Simulation summary

Task: estimate the r²SCAN result for Ge in place of Ga at the interface of NiAl(001) on GaAs(001) (1.56×10¹⁴ per cm²) (remark: an idealized interface; this method failed its lab check on Si and Ge).
Answer: Schottky barrier height for electrons, φBn 0.11 eV and hole barrier height 0.85 eV

Task: estimate the r2SCAN+rVV10 with HSE06 band edges result for BiOF(001) (P4/nmm) covered by Cr2AlC(0001) (P63/mmc) (remark: this method failed a lab check: a barrier's change between two metals on one substrate).
Answer: barrier height ΦBp 3.85 eV

Task: estimate the r²SCAN result for a-SiO2/largely crystalline HfO2 with a layer of (Pb,Ce)Ox, Pb:Ce = 75:25 (remark: a learned potential made the glass).
Answer: Vth change -0.707 V, thickness added by the inserted layer 3.111 Å and excess energy per cation over the crystalline oxide -0.170 eV

Task: estimate the r²SCAN result for ZrSi2 deposited on ZnS(001).
Answer: interfacial energy per unit area (γ_int) -0.28 J/m^2